Formula	Symmetry	Case	Method	Remark	Result
Hf2CN	P4/mmm	-	LDA (VWN)	-	density of states within about 0.2 eV of the Fermi level 0.221 states/eV per atom; mean Fermi velocity 8.880 10⁵ m/s
Sn2GeSi	P3m1	-	DFT (PBEsol)	-	density of states within about 0.2 eV of the Fermi level 0.262 states/eV per atom; mean Fermi velocity 4.416 10⁵ m/s; shear modulus (Hill average) 21.75 GPa; Young's modulus (Hill average) 57.38 GPa; elastic constant C11 74.62 GPa; elastic constant C12 41.32 GPa
rhombohedral Bi	R-3m	(0001) surface, 15.5 Å film	PBEsol+SOC	-	density of states within about 0.2 eV of the Fermi level 0.223 states/eV per atom
Ge2P2Te	P-3m1	-	DFT (PBEsol)	-	density of states within about 0.2 eV of the Fermi level 0.410 states/eV per atom
hcp Ru	P6_3/mmc	(0001) surface plane, 10.7 Å thick film	DFT (PBE)	-	density of states within about 0.2 eV of the Fermi level 1.194 states/eV per atom
Ag	Fm-3m	(111) surface plane, 9.6 Å thick film	DFT (PBEsol)	-	density of states within about 0.2 eV of the Fermi level 0.311 states/eV per atom
Au3In2Ga4	P-3m1	(10-10) surface plane, 7.7 Å thick film	PBE+D3(BJ)	-	density of states within about 0.2 eV of the Fermi level 0.450 states/eV per atom
CoNiGeSi	Pmm2	(110) surface plane, 4.4 Å thick film	r2SCAN meta-GGA	-	density of states within about 0.2 eV of the Fermi level 0.860 states/eV per atom
PtNiGe	Pmmn	(100) surface plane, 9.8 Å thick film	DFT (PBE)	-	density of states within about 0.2 eV of the Fermi level 0.546 states/eV per atom
AuCuSn2	Pnnm	(001) surface plane, 6.5 Å thick film	DFT (PBEsol)	-	density of states within about 0.2 eV of the Fermi level 0.706 states/eV per atom
Ru3Ga	P6_3/mmc	(0001) surface plane, 4.4 Å thick film	BLYP	-	density of states within about 0.2 eV of the Fermi level 1.285 states/eV per atom; largest spin moment on one atom 0.002 μB
W2Mo	Fmmm	(001) surface, 13.5 Å film	DFT (PBE)	-	density of states within about 0.2 eV of the Fermi level 0.659 states/eV per atom
In2SbBi	P4mm	freestanding sheet, 4-layer slab	DFT-LDA	doubtful	density of states within about 0.2 eV of the Fermi level 0.253 states/eV per atom
Ag2CuSn	P2_1/m	(100) surface plane, 9.8 Å thick film	DFT (PBEsol)	-	density of states within about 0.2 eV of the Fermi level 0.273 states/eV per atom
WMo4	Fmmm	-	DFT (PBE)	-	density of states within about 0.2 eV of the Fermi level 0.587 states/eV per atom
NbPS	Immm	(001) surface plane, 6.0 Å thick film	DFT-LDA	-	density of states within about 0.2 eV of the Fermi level 0.504 states/eV per atom
MgHg2	I4/mmm	(110) surface plane, 5.5 Å thick film	DFT (PBEsol)	-	density of states within about 0.2 eV of the Fermi level 0.397 states/eV per atom
BaSi	Cmcm	(100) surface plane, 5.0 Å thick film	DFT (PBE)	-	density of states within about 0.2 eV of the Fermi level 1.164 states/eV per atom
CoO	-	(001) film, about 12 Å thick, with Mg for the outermost Co	rVV10+U	-	density of states within about 0.2 eV of the Fermi level 0.347 states/eV per atom; spin polarisation near the Fermi level -99.87 %; largest spin moment on one atom 2.764 μB
Ta2W2Mo	I4mm	(110) surface plane, 6.8 Å thick film	DFT (PBE)	-	density of states within about 0.2 eV of the Fermi level 1.052 states/eV per atom
Ti2CN	R-3m	-	rev-vdW-DF2	-	density of states within about 0.2 eV of the Fermi level 0.324 states/eV per atom; mean Fermi velocity 6.103 10⁵ m/s
CrSi	P2_13	(001) surface plane, 11.4 Å thick film	PBE+rVV10L	doubtful	density of states within about 0.2 eV of the Fermi level 1.028 states/eV per atom
rock-salt TiN	Fm-3m	(110) surface, 4.5 Å film	DFT (PBE)	-	density of states within about 0.2 eV of the Fermi level 0.574 states/eV per atom
Ba2Bi3	Immm	(010) surface plane, 11.7 Å thick film	DFT (PBEsol)	-	density of states within about 0.2 eV of the Fermi level 0.492 states/eV per atom
InGaNAs	P3m1	-	DFT-LDA	-	density of states within about 0.2 eV of the Fermi level 0.353 states/eV per atom
ZrSi2	-	(110)-oriented slab, ca. 7 Å thick, outermost zirconium exchanged for tantalum	DFT (PBEsol)	-	density of states within about 0.2 eV of the Fermi level 0.575 states/eV per atom
RuNiSi2	P4/mmm	(110) surface plane, 4.1 Å thick film	DFT (PBEsol)	-	density of states within about 0.2 eV of the Fermi level 0.442 states/eV per atom
SrAg2Hg	Cmcm	-	DFT (PBE)	-	density of states within about 0.2 eV of the Fermi level 0.407 states/eV per atom; shear modulus (Hill average) 13.74 GPa; Young's modulus (Hill average) 37.35 GPa
Cu	Fm-3m	(111) surface, 12.4 Å film	DFT-LDA	-	density of states within about 0.2 eV of the Fermi level 0.308 states/eV per atom
Nb2C	-	(10-10)-oriented slab, ca. 8 Å thick, outermost niobium exchanged for vanadium	RPBE	-	density of states within about 0.2 eV of the Fermi level 0.742 states/eV per atom; spin polarisation near the Fermi level 17.59 %; largest spin moment on one atom 1.303 μB
WCrSi4	C2/m	(010) surface plane, 9.4 Å thick film	DFT (PBE)	doubtful	density of states within about 0.2 eV of the Fermi level 0.643 states/eV per atom
PdPTe	Cm	(010) surface, 7.3 Å film	DFT-LDA	-	density of states within about 0.2 eV of the Fermi level 0.319 states/eV per atom